Calculated properties

DFT (LDA) gives Ba3Si2GeO9 in R-3m (remark: doubtful: the cell and its end members may not have kept one structure) a formation energy referenced to the R-3m phases of BaSiO3 and BaGeO3 of 29.40 meV per atom.